Simulation summary

Within r²SCAN, a Zn atom (bonded to 6 O; to 4 O without the defect; 3.44 Å from the defect) at an O vacancy (charge +2; the missing O was bonded to 1 In and 3 Zn; nearest metals Zn at 2.1 Å, In at 2.2 Å, Zn at 2.7 Å, Zn at 2.8 Å and Ga at 3.3 Å) in low-density a-InGaZnO$_{4}$ (ρ = 5.53 g/cm³) (remark: such values missed their lab check; a learned potential made the glass) is found to have a quadrupole coupling C_Q of ⁶⁷Zn of 19.8 MHz and a field-gradient asymmetry η of 0.26.